YPd₇ (Fm3̄m), substitutional Ta impurity at the Y site, 1 in 4 by GAM (remark: doubtful) => electronic density of states near the Fermi level (within about 0.4 eV) 1.094 states/eV per atom
Ti₄NiCu (P4/mmm) by DFT (PBEsol) => electronic density of states near the Fermi level (within about 0.4 eV) 0.771 states/eV per atom
Co3Cu3S8 (R-3m), neutral S vacancy (next to 2 Co and 2 Cu), 28-atom cell by r2SCAN+rVV10 => electronic density of states near the Fermi level (within about 0.4 eV) 0.448 states/eV per atom
CaCu₃Se₃ (R3̄), substitutional Pb impurity at the Ca site, 1 in 4 by r2SCAN+rVV10 => electronic density of states near the Fermi level (within about 0.4 eV) 0.588 states/eV per atom